Computed values

chromium phosphide, (100) thin film, about 9 Å thick, with Mo for the outermost Cr by DFT-PBEsol → mean NN distance 2.300 Å, separation of the outermost nuclei along the surface normal 8.016 Å, separation between a replacement atom and the closest atom in the rest of the thin film 2.256 Å
tetragonal CaSrTe$_4$ (100) surface in P4/nbm, 13.7 Å film by DFT-HSE06 → mean NN distance 2.954 Å, z$_{max}$ − z$_{min}$ of the slab's atomic positions 12.57 Å, separation of the closest pair of atoms 2.766 Å
HfNbAg in P4/nmm, (100) surface, 8.5 Å film by DFT-r2SCAN → mean NN distance 2.807 Å, z$_{max}$ − z$_{min}$ of the slab's atomic positions 6.969 Å, separation of the closest pair of atoms 2.693 Å
InPd, (001) thin film, about 10 Å thick, with Cd for the outermost In by DFT-PBEsol → mean NN distance 2.686 Å, separation of the outermost nuclei along the surface normal 8.646 Å, separation between a replacement atom and the closest atom in the rest of the thin film 2.760 Å
monoclinic VNaCs$_2$O$_4$ (010) surface in P2$_1$/m, 6.1 Å film by DFT-r2SCAN → mean NN distance 2.094 Å, z$_{max}$ − z$_{min}$ of the slab's atomic positions 4.648 Å, separation of the closest pair of atoms 1.695 Å
monoclinic Al$_3$GaW$_3$Ge$_2$ (001) surface in C2, 6.7 Å film by DFT-r2SCAN → mean NN distance 2.634 Å, z$_{max}$ − z$_{min}$ of the slab's atomic positions 4.910 Å, separation of the closest pair of atoms 2.563 Å
orthorhombic AgSr$_4$ (010) surface in Fdd2, 11.3 Å film by DFT-r2SCAN → mean NN distance 3.216 Å, z$_{max}$ − z$_{min}$ of the slab's atomic positions 9.645 Å, separation of the closest pair of atoms 3.113 Å
MgHfZn in P4/nmm, (100) surface, 4.8 Å film by DFT-r2SCAN → mean NN distance 2.812 Å, z$_{max}$ − z$_{min}$ of the slab's atomic positions 3.284 Å, separation of the closest pair of atoms 2.776 Å
Au2Zn3 in Fdd2, (100) surface, 9.2 Å film by DFT-r2SCAN → mean NN distance 2.614 Å, z$_{max}$ − z$_{min}$ of the slab's atomic positions 7.325 Å, separation of the closest pair of atoms 2.566 Å
SnCl2 in C2/m, sheet, 2 layers by r2SCAN+rVV10 → mean NN distance 2.714 Å, separation of the outermost nuclei along the surface normal 8.951 Å, mean interlayer d-spacing 5.040 Å
ZrBaN$_2$, (100) thin film, about 10 Å thick, with Sr for the outermost Ba by DFT-PBEsol → mean NN distance 2.178 Å, separation of the outermost nuclei along the surface normal 8.234 Å, separation between a replacement atom and the closest atom in the rest of the thin film 2.446 Å
chromium monoboride, (100) thin film, about 9 Å thick, with W for the outermost Cr by DFT-PBEsol → mean NN distance 1.953 Å, separation of the outermost nuclei along the surface normal 7.409 Å, separation between a replacement atom and the closest atom in the rest of the thin film 2.194 Å